First-principles data

Task: estimate the r²SCAN+D3(BJ) result for ReMo3S4Te4 (Pm, No. 6) (+0.8% biaxial strain in the (001) plane).
Answer: calculated Eg 0.00 eV